Calculated properties

We ran DFT (PBEsol) on a (001) slab of Cu₃Al₂ (C2/m, no. 12) (15.5 Å film) and found that its mean nearest-neighbour distance is 2.470 angstrom, its slab thickness between the outermost nuclei is 13.02 angstrom and its shortest interatomic distance is 2.387 angstrom. When an ultrathin sheet of HfZrTaS₆ (Cm, no. 8) (1 layer) is calculated with PBE+D3(BJ), the mean nearest-neighbour distance is 2.502 angstrom, the distance between the outermost atomic planes is 3.019 angstrom, the lattice constant a is 3.518 angstrom and the lattice parameter b is 18.34 angstrom. When the (10-10) surface of 4H-ZnSe (P63mc) (10.4 Å film) is calculated with r2SCAN meta-GGA, the mean nearest-neighbour distance is 2.385 angstrom, the slab thickness between the outermost nuclei is 9.748 angstrom and the shortest interatomic distance is 2.289 angstrom. When a (112̄0) slab of AsP (R3m, no. 160) (5.4 Å film) is calculated with DFT (PBEsol), the mean nearest-neighbour distance is 2.275 angstrom, the slab thickness between the outermost nuclei is 3.419 angstrom and the shortest interatomic distance is 2.178 angstrom. We ran DFT (PBEsol) on a (001) slab of HfVO₄ (P2₁, no. 4) (14.9 Å film) and found that its mean nearest-neighbour distance is 1.959 angstrom, its slab thickness between the outermost nuclei is 14.17 angstrom and its shortest interatomic distance is 1.884 angstrom. When a thin film exposing the (001) face of TiGeSi (about 9 Å thick (on the ordered crystal's own axes), with V for the outermost Ge) is calculated with DFT (PBEsol), the mean nearest-neighbour distance is 2.497 angstrom, the distance between the outermost atomic planes is 6.996 angstrom and the nearest-neighbour distance from a substitution site to the rest of the slab is 2.447 angstrom. We ran DFT (PBEsol) on a (112̄0) slab of SrZrO₂ (R3m, no. 160) (3.6 Å film) and found that its mean nearest-neighbour distance is 2.137 angstrom, its slab thickness between the outermost nuclei is 2.162 angstrom and its shortest interatomic distance is 2.049 angstrom. We ran DFT (PBEsol) on a (0001) film of Mg3Sn (about 13 Å thick, with Zn for the outermost Mg) and found that its mean nearest-neighbour distance is 2.900 angstrom, its distance between the outermost atomic planes is 10.32 angstrom and its nearest-neighbour distance from a substitution site to the rest of the slab is 2.939 angstrom. We ran DFT (PBEsol) on a (112̄0) slab of Cs₂NaBr₃ (P3̄m1, no. 164) (7.1 Å film) and found that its mean nearest-neighbour distance is 3.210 angstrom, its slab thickness between the outermost nuclei is 5.212 angstrom and its shortest interatomic distance is 2.898 angstrom. When an ultrathin sheet of InGaSe₂ (R3m, no. 160) (3 layers) is calculated with PBE+D3(BJ), the mean nearest-neighbour distance is 2.574 angstrom, the distance between the outermost atomic planes is 21.35 angstrom and the mean interlayer spacing ⟨d⟩ is 8.118 angstrom. We ran DFT (PBEsol) on a (11-20) film of SrLa (about 12 Å thick, with Ba for the outermost Sr) and found that its mean nearest-neighbour distance is 3.588 angstrom, its distance between the outermost atomic planes is 10.87 angstrom and its nearest-neighbour distance from a substitution site to the rest of the slab is 3.970 angstrom. When the (11-20) surface of HgZrS3 (R-3c) (13.2 Å film) is calculated with DFT (PBEsol), the mean nearest-neighbour distance is 2.417 angstrom, the slab thickness between the outermost nuclei is 12.49 angstrom and the shortest interatomic distance is 2.357 angstrom.